orthorhombic Sr-Mg-In-Al compound SrMgInAl<sub>2</sub> in Imm2 by GGA-PBEsol => average DOS within approximately ±0.4 eV of the Fermi level 0.303 states/eV per atom
monoclinic TaNb<sub>6</sub>C<sub>3</sub>N<sub>4</sub> in Cm, neutral B in an interstitial position (B<sub>i</sub>), 42-atom cell by GGA-PBEsol => average DOS within approximately ±0.4 eV of the Fermi level 0.360 states/eV per atom
TiAgAl3 in P3m1 by r²SCAN => average DOS within approximately ±0.4 eV of the Fermi level 0.568 states/eV per atom
monoclinic lanthanum rhodium antimonide LaRhSb<sub>2</sub> in C2/m, neutral Sb self-interstitial (Sb<sub>i</sub>), 32-atom cell by r²SCAN => average DOS within approximately ±0.4 eV of the Fermi level 0.516 states/eV per atom
tetragonal V-Mn-Os compound V<sub>2</sub>MnOs in P4/mmm by WC => average DOS within approximately ±0.4 eV of the Fermi level 1.004 states/eV per atom
orthorhombic tantalum niobium molybdenum boride Ta<sub>2</sub>NbMoB<sub>4</sub> in Amm2 by HISS => average DOS within approximately ±0.4 eV of the Fermi level 0.247 states/eV per atom
Ta3RuSe8 in Cm, neutral Ru-on-Se antisite (site 1 of 4), 24-atom cell by rVV10 (remark: doubtful: it relaxed to a cell whose proportions differ from the given one's by over 8%) => average DOS within approximately ±0.4 eV of the Fermi level 0.612 states/eV per atom
SrMg5 in P6/mmm, neutral H interstitial, 72-atom cell by r2SCAN+D3(BJ) => average DOS within approximately ±0.4 eV of the Fermi level 0.526 states/eV per atom
L12 Fe<sub>3</sub>Pt, Cr substitutional on Fe (CrFe), 1 in 24 by GGA-PBEsol (remark: doubtful) => average DOS within approximately ±0.4 eV of the Fermi level 1.188 states/eV per atom, electron spin polarization in an energy window around E<sub>F</sub> -23.63 %, total spin magnetic moment of the cell 57.58 μB, largest local spin magnetic moment μ<sub>spin</sub> 2.648 μB
orthorhombic Sc-Zr-Ni-Bi compound Sc<sub>4</sub>ZrNi<sub>2</sub>Bi in Fmmm, Mg substitutional on Bi (MgBi), 1 in 4 by r2SCAN+SOC => average DOS within approximately ±0.4 eV of the Fermi level 1.002 states/eV per atom
tetragonal Ag-Zn-Al compound Ag<sub>12</sub>Zn<sub>3</sub>Al in P4/mmm, neutral vacancy on the Zn sublattice (VZn) (site 1 of 2), 32-atom cell by r²SCAN => average DOS within approximately ±0.4 eV of the Fermi level 0.279 states/eV per atom
tetragonal Ti-Mn-Rh compound TiMnRh<sub>2</sub> in P4/mmm, neutral Mn-on-Rh antisite defect (MnRh), 32-atom cell by r2SCAN+rVV10 => average DOS within approximately ±0.4 eV of the Fermi level 0.355 states/eV per atom, electron spin polarization in an energy window around E<sub>F</sub> -9.17 %, total spin magnetic moment of the cell 42.33 μB, largest local spin magnetic moment μ<sub>spin</sub> 4.136 μB
TiFe2Ga in Fm-3m, neutral Ga vacancy, 32-atom cell by r2SCAN+rVV10 (remark: doubtful) => average DOS within approximately ±0.4 eV of the Fermi level 0.666 states/eV per atom, electron spin polarization in an energy window around E<sub>F</sub> -20.68 %, total spin magnetic moment of the cell 28.84 μB, largest local spin magnetic moment μ<sub>spin</sub> 2.753 μB
cubic La-Y-Zn-Al compound LaYZnAl in F-43m, neutral Al-on-Y antisite defect (AlY), 32-atom cell by BLYP => average DOS within approximately ±0.4 eV of the Fermi level 0.787 states/eV per atom
orthorhombic Sr-Rh-Zn compound Sr<sub>2</sub>Rh<sub>5</sub>Zn<sub>5</sub> in Pmmm by HSE => average DOS within approximately ±0.4 eV of the Fermi level 0.351 states/eV per atom
tetragonal Ag-Ga-Al compound AgGaAl<sub>5</sub> in P4/mmm by DFT-LDA => average DOS within approximately ±0.4 eV of the Fermi level 0.379 states/eV per atom
TaW3S2Se6 in Pmm2, Te substituting for Se (site 1 of 3), 1 in 12 by rVV10 => average DOS within approximately ±0.4 eV of the Fermi level 0.377 states/eV per atom
Ti15WSn4C8P4 in P3m1 by r2SCAN+SOC => average DOS within approximately ±0.4 eV of the Fermi level 0.362 states/eV per atom
tetragonal lithium palladium hydride LiPdH in P4/mmm, neutral vacancy on the H sublattice (VH), 48-atom cell by BEEF-vdW => average DOS within approximately ±0.4 eV of the Fermi level 0.143 states/eV per atom
tetragonal Co-In compound CoIn<sub>6</sub> in P4/mmm, Ge substitutional on In (GeIn) (site 2 of 3), 1 in 24 by HSE => average DOS within approximately ±0.4 eV of the Fermi level 0.491 states/eV per atom
orthorhombic lanthanum palladium silicide La<sub>2</sub>PdSi<sub>3</sub> in Fmmm, Ba substitutional on La (BaLa) (next to 4 Pd and 8 Si), 1 in 8 by r2SCAN+SOC => average DOS within approximately ±0.4 eV of the Fermi level 0.424 states/eV per atom
hexagonal titanium niobium gallium carbide TiNbGaC in P6<sub>3</sub>mc by rev-vdW-DF2 => average DOS within approximately ±0.4 eV of the Fermi level 0.338 states/eV per atom
cubic Hf-Fe-Pt compound HfFe<sub>4</sub>Pt in F-43m, neutral Pt-on-Fe antisite defect (PtFe), 24-atom cell by MS-B86bl => average DOS within approximately ±0.4 eV of the Fermi level 0.766 states/eV per atom, electron spin polarization in an energy window around E<sub>F</sub> -35.84 %, total spin magnetic moment of the cell 35.65 μB, largest local spin magnetic moment μ<sub>spin</sub> 2.488 μB
tetragonal titanium ruthenium silicide Ti<sub>4</sub>Ru<sub>5</sub>Si in P4/mmm by r2SCAN+SOC => average DOS within approximately ±0.4 eV of the Fermi level 0.212 states/eV per atom